compound	case	theory	remark	¹¹⁵In quadrupole coupling C_Q (eQV_zz/h) [MHz]
InGaZnO₄ in the amorphous state	In atom (bonded to 5 O; 2.94 Å from the defect) at an O vacancy (charge 0; the missing O was bonded to 2 Ga and 1 Zn; nearest metals Ga at 1.4 Å, Ga at 1.5 Å, Zn at 2.8 Å, In at 2.9 Å and In at 3.4 Å)	HSE06 on r2SCAN geometries	such values missed their lab check, which had only other elements; a learned potential made the glass; includes a lasting rearrangement of the glass	-236